compound & space group & system & method & remark & result \\
\hline
antimony (Sb) & I4/mmm & - & DFT-HSE06 & - & N(E) within ~0.2 eV of EF 0.582 states/eV per atom; mean carrier speed at the Fermi energy 16.10 10⁵ m/s \\
AuPd2Zn & P4/mmm & - & DFT-HSE06 & doubtful: it relaxed to a cell whose proportions differ from the given one's by over 8% & N(E) within ~0.2 eV of EF 0.205 states/eV per atom; mean carrier speed at the Fermi energy 8.814 10⁵ m/s \\
LaTi2PdRh & I4mm & - & DFT-PBEsol & - & N(E) within ~0.2 eV of EF 0.825 states/eV per atom; G_Hill 34.29 GPa; polycrystalline Young's modulus (Hill) 93.72 GPa; elastic stiffness constant C11 184.6 GPa; elastic stiffness constant C12 85.60 GPa; elastic stiffness constant C13 92.33 GPa \\
TiPtPd2 & P4/mmm & on the lattice of HfPtPd2 & DFT-PBEsol & doubtful: the average over energy may be far from the value at the Fermi level itself, and can even change the other way & N(E) within ~0.2 eV of EF 0.497 states/eV per atom; mean carrier speed at the Fermi energy 2.119 10⁵ m/s \\